Simulation summary

Al3Sc (space group Pm-3m), free-standing 4.01 nm thick (111) film, 17 atomic layers by RPBE on rescaled r2SCAN geometries -> density of states at the Fermi level 0.357 states/(eV atom)
Al3Lu (space group Pm-3m), randomly placed Lu atoms on Al sites, 5.8 per 100 lattice sites, or 8% of the Al sites by DFT-PBEsol -> density of states at the Fermi level 0.44 states/(eV atom)
pentatungsten trisilicide (space group No. 140), Si lattice sites left vacant at random, defect-to-lattice-site ratio 6.2:100, corresponding to 17% of the silicon positions by r2SCAN on PBEsol geometries -> density of states at the Fermi level 0.51 states/(eV atom)
rhodium silicide (space group No. 198), Rh lattice sites left vacant at random, defect-to-lattice-site ratio 6.2:100, corresponding to 12% of the rhodium positions by LDA on PBEsol geometries -> density of states at the Fermi level 0.21 states/(eV atom)
ruthenium (space group No. 194), suspended 1.21 nm diameter [2-1-10]-oriented nanowire, 23 atoms per unit cell by DFT-r2SCAN (remark: magnetic here, unlike the bulk, perhaps spuriously; functionals differ widely on its moments; its moments gain little, and may vanish with more k-points) -> density of states at the Fermi level 1.15 states/(eV atom)
RhAl (space group Pm-3m), free-standing 2.32 nm thick (110) film, 11 atomic layers by PBEsol + non-self-consistent spin-orbit coupling on rescaled r2SCAN geometries -> density of states at the Fermi level 0.257 states/(eV atom)
silver (space group No. 225), suspended 1.31 nm diameter [111]-oriented nanowire, 55 atoms per unit cell by DFT-r2SCAN -> density of states at the Fermi level 0.292 states/(eV atom)
tungsten carbide (space group No. 187), W lattice sites left vacant at random, defect-to-lattice-site ratio 11.8:100, corresponding to 24% of the tungsten positions by r2SCAN on PBEsol geometries (remark: some light atoms bonded to each other; not fully relaxed) -> density of states at the Fermi level 0.29 states/(eV atom)